First-principles data

r2SCAN ΔSCF on r2SCAN+rVV10 geometries run on amorphous InGaZnO4 with 6.9 OH per nm², Cl atom (bonded to Ga; accepting an H bond from O; one of 2 alike) of intact adsorbed GaCl3, coverage 0.86 per nm² (remark: its lab check passed, but had no case like this; one small patch, and a learned potential made the glass; the surface is metastable, as it has a lower form; at best metastable, as a reacted form is lower) finished: binding energy E_b of the chlorine 2p3/2 level with respect to the vacuum level of the surface without adsorbates (calibrated to one measured line) = 204.40 eV